{"compound": "PtS2", "space_group": "Pbca", "system": "sheet, 2 layers", "method": "rev-vdW-DF2", "VBM depth below vacuum [eV]": 5.64}
{"compound": "hexagonal MgCuP", "space_group": "P6₃mc", "system": "(112̄0) surface plane, d_slab = 9.9 Å", "method": "vdW-DF2", "remark": "doubtful: the cells may differ in a second way, such as a distortion that only some of them made, so their differences needn't come from the stated change", "VBM depth below vacuum [eV]": 4.44}
{"compound": "tetragonal YBiV₂O₈", "space_group": "I4̄m2", "system": "(100) surface plane, d_slab = 10.8 Å", "method": "LDA", "VBM depth below vacuum [eV]": 7.53}
{"compound": "SnNb2O6", "space_group": "C2/c", "system": "(001) surface, 8.3 Å film", "method": "HSE03", "VBM depth below vacuum [eV]": 7.29}